Simulation summary

crystal & symmetry & system & theory & result \\
\hline
Ru2P (111) & Fm-3m & 9.5 Å thick & LDA & DOS within ~0.2 eV of EF 1.370 states/eV per atom \\
Hf2ZrNbO8 & Amm2 & - & PBEsol & cell parameter a 3.556 angstrom; lattice parameter b 7.112 angstrom; unit-cell edge length c 10.21 angstrom \\
ordered Sc0.6Al0.4N (010) & Immm & 4.4 Å thick & PET-OMat-S+D3(BJ) (machine-learned potential) & surface energy γ 1.5 J/m² \\
AlBN2 & - & (11-20) film, ~8 Å slab cut parallel to the {110} planes of the cubic parent structure & PBEsol & ionization potential 5.1 eV \\
HfTaC2 (11-20) & R-3m & 9.6 Å thick & r2SCAN & DOS within ~0.2 eV of EF 0.340 states/eV per atom \\
As2Se3 & R-3m & sheet, 2 layers & LDA & cleavage energy 0.3 J/m² \\
CaZnO2 & P3m1 & Cu incorporated on the Ca sublattice (site 1 of 3), 1 of 12 replaced & r2SCAN & total magnetic moment per cell 1 μ_B; maximum spin magnetic moment on a single atom 0.621 μ_B \\
Li2Ga2Se3S (010) & Cm & 5.9 Å thick & PBE+D3 & ionization potential 5.8 eV \\